Simulation summary

1. HfZr2CN2 in Imm2, Cl substituting for N (site 1 of 2), 25% Cl: DFT (PBE) lattice parameter a 3.345 Å, b 4.745 Å, lattice parameter c 10.14 Å, mean distance between the dopant and its 6 nearest neighbours 2.619 Å, lattice volume change on a per-atom basis 9.040 %